## (2×1)-reconstructed Si(100) carrying one F on every dimer atom, etch step (*Ge)SiF3 → *GeF + SiF2(g) (SiF2 leaving; once the site has reacted with 2 F2; Ge in place of two of the site's Si neighbours), 1.18 nm² cell
RPBE//r2SCAN+rVV10 results
remark: r2SCAN+rVV10 missed its lab check on barriers; other bonds change too; the products lie above the transition state; the saddle covers only part of the step
activation energy: 2.77 eV
highest overall barrier between any state and a later state, with the desorption step counted: 2.77 eV

## amorphous 5:1:6 indium-gallium-zinc oxide, H atom (of a hydroxyl; nearest O at 0.968 and 2.09 Å; its O has Zn at 2.03 Å (which has 6 O), In at 2.16 Å (5 O)) at interstitial H (charge -1; as a hydroxyl; nearest metals Zn at 2.5 Å, In at 2.6 Å, In at 2.6 Å, Ga at 2.7 Å and Zn at 2.9 Å)
LAK on r2SCAN geometries results
remark: such values missed their lab check, which had only other elements; a learned potential made the glass; it may ionize in a larger cell; metals trap two of the electrons, and in HSE06 such forms are almost never as stable as charge +1
nuclear quadrupole coupling constant C_Q of ²H: 0.287 MHz
EFG asymmetry parameter η: 0.05

## W(110) surface carrying 21.2 adsorbed fluorine atoms per nm², with no termination before adsorption, removal of one surface atom as WF6(g), 0.85 nm² cell
rev-vdW-DF2//r2SCAN+rVV10 results
remark: not checked against measurements; a rebuilt layer, which a real surface needn't reach; an upper bound
minimum removal energy over the sites sampled, any ligands coming from the surface: 0.37 eV

## half-monolayer (2×1) phase of O in triply coordinated sites on Mo(110), C atom (bonded to 3 H and N; one of 8 alike) of intact adsorbed Hf(NMe2)4, coverage 0.89 per nm²
PBEsol ΔSCF on r2SCAN+rVV10 geometries results
remark: not checked against measurements; partly dissociated, with a bond stretched by over 18%; at best metastable, as a reacted form is lower; the hole is probably overscreened in this small cell; a charge-transfer final state, so the main line may lie higher
C 1s core-level shift (CLS) referenced to C with 3 H and one N as neighbors in the free Hf(NMe2)4 molecule, with the adsorbate-free substrate's work function added: 0.32 eV